Simulation summary

amorphous HfO2 with 6.7 OH per nm², reaction O-[C3H9Si]* + HfCpCl3 → O-Hf(C5H5)Cl2* + [C3H9Si]Cl (HfCpCl3 = trichloro(cyclopentadienyl)hafnium) at a full inhibitor layer of (dimethylamino)trimethylsilane (bound by SiMe3(NMe2) + H* → SiC3H9* + C2H7N; 2.5 per nm²), 1.19 nm² cell, gas at 10 Pa by transition-state theory on optB88-vdW//r2SCAN+rVV10 (remark: not checked against measurements; one patch of a glass that a learned potential made; with estimated vibrations) => log10 of the first-order rate constant for reaction of the adsorbed species, in s⁻¹, at 250 °C -11.5